Compound, Case, Theory, Remark, Result
the reaction HCOO* → HCO* + O* on Rh(211), -, harmonic transition-state theory on optB88-vdW//rev-vdW-DF2, the same calculation in rev-vdW-DF2 missed its lab check on barriers, "log10 of the forward rate constant in s⁻¹ (200 °C) -2.4; log10 of the forward rate constant in s⁻¹ (300 °C) 0.2; log10 of the forward rate constant in s⁻¹ (400 °C) 2.0; log10 of the backward rate constant in s⁻¹ (300 °C, per site at unit coverages) 4.5"
K adatom on free-standing monolayer 2H-WSe₂, -, rev-vdW-DF2, depends on the cell's size; such values missed their lab check, transition level above valence band (0/-1) 1.94 eV; transition level below conduction band (0/-1) -0.34 eV; transition level relative to the vacuum level (0/-1) -3.37 eV
bare Mo(110) slab, "reaction Ru(tmm)(CO)3 → C7H5O3Ru* + H* (by C-H scission; Ru(tmm)(CO)3 = tricarbonyl(trimethylenemethane)ruthenium) at a full inhibitor layer of bis(dimethylamino)dimethylsilane (bound by SiMe2(NMe2)2 → SiC6H17N2* + ½ H2; 2.0 per nm²), 1.54 nm² surface unit cell", r2SCAN+rVV10, "an unconfirmed saddle; the inhibitors move aside, over an unknown barrier", Bader charge of the reacting C atom at the transition state -0.59 e; Bader charge of the reacting H atom at the transition state -0.15 e
Se-site-doped 2H-WSe₂ (P63/mmc) with an atomic ratio As/(Se + As) of 1% (3.2×10²⁰ cm⁻³), "layered bulk, neutral dopants in a periodic supercell, undoped r2SCAN+rVV10 lattice parameters, without SOC", r2SCAN on r2SCAN+rVV10 geometries, not checked against measurements, "band velocity relative to the undoped band's (corrected for the array's band folding, at the Fermi surface) 0.95; spectral weight kept by the unfolded band (at the Fermi surface) 82 %; share of the band on As (at the Fermi surface) 3.3 %; share of the band on the replaced atom before doping (at the Fermi surface) 0.3 %"